DFT results

Within HSE03, CaLa4Te5 (space group I4/mmm) is found to have a density of states within about 0.4 eV of the Fermi level of 0.476 states/eV per atom.

the Fe2InNb(110) surface (space group Fm-3m) (thickness t = 8.6 Å) was studied in r²SCAN, where its work function equals 4.50 eV.

A P_S center (5-fold site) in CrS4V2 (space group P-1) (sublattice concentration 1/16) was studied in GGA-PBEsol, where its density of states within about 0.4 eV of the Fermi level equals 0.604 states/eV per atom, its net spin moment of the cell equals 0.018 μB and its largest spin moment on one atom equals 2.100 μB.

the AuGaZn2(110) surface (space group P4/mmm) (thickness t = 4.9 Å) was studied in r²SCAN, where its work function equals 4.41 eV.

Within r²SCAN, the Fe5NbV4(110) surface (space group P4/mmm) (thickness t = 4.0 Å) (remark: doubtful) is found to have a work function of 4.34 eV.

Within TM, the Ag5Pt4(100) surface (space group I4/mmm) (thickness t = 8.5 Å) is found to have a work function of 4.63 eV.

the americium(III) chloride(0001) surface (space group P63/m) (thickness t = 8.2 Å) was studied in MVS, where its electron affinity equals 5.23 eV.

Within WC, CHfN3Ti3 (space group Amm2) is found to have a density of states within about 0.4 eV of the Fermi level of 0.369 states/eV per atom.

Within PET-OMat-S (machine-learned potential), a neutral Se_Te center (next to 1 Ga and 5 In) in GaIn2SeTe2 (space group I4mm) (30-atom supercell, elemental reference states) is found to have a formation energy of -0.33 eV.

Within GGA-PBEsol, the Cu2RuY8(110) surface (space group C2/m) (thickness t = 9.6 Å) is found to have a density of states within about 0.2 eV of the Fermi level of 1.216 states/eV per atom.

the Ge4Ir(001) surface (space group Ccce) (thickness t = 11.4 Å) was studied in HSEsol, where its work function equals 4.49 eV.

Cu2DySi2 (space group I4/mmm) was studied in SOGGA, where its computed band gap equals 0.00 eV.

VTaCSe2 (space group P3m1) was studied in OFR2, where its density of states within about 0.2 eV of the Fermi level equals 0.232 states/eV per atom.

Within PET-OMAD-S (machine-learned potential), a neutral V_In center (11-fold site) in In5IrZr (space group P4/mmm) (28-atom supercell, elemental reference states) is found to have a formation energy of 0.99 eV.

Within PBEsol+SOC, an Ir_Nb center in indium niobate (space group P2/c) (sublattice concentration 1/4) (remark: doubtful: the moment doesn't fit the electron count, so bands are partly filled on this k-mesh) is found to have a net spin moment of the cell of 1.042 μB, a largest spin moment on one atom of 0.542 μB and a largest orbital moment on one atom, in size of 0.089 μB.

Within B1WC, Be2Hg5Te7 (space group Cm) is found to have a computed widest gap near the Fermi level of 0.404 eV and a computed gap between filled and empty levels of 0.404 eV.